reduced-density amorphous InGaZnO$_{4}$ (ρ = 5.24 g cm⁻³), O atom (of those within 4 Å) whose 1s level changes most at an O vacancy holding two H (charge 0)
functional: LAK on r2SCAN geometries
remark: such values missed their lab check; a learned potential made the glass; some sites include a lasting rearrangement of the glass
mean absolute nuclear quadrupole coupling constant C_Q of oxygen-17 across 8 sites: 3.21 MHz
8-site minimum of the magnitude of C_Q = eQV_zz/h for O-17: 1.10 MHz
¹⁷O NMR quadrupolar coupling magnitude abs(C_Q), highest of 8 sites: 4.64 MHz
standard deviation (1σ) of the magnitude of the ¹⁷O quadrupolar coupling constant C_Q over 8 sites: 1.32 MHz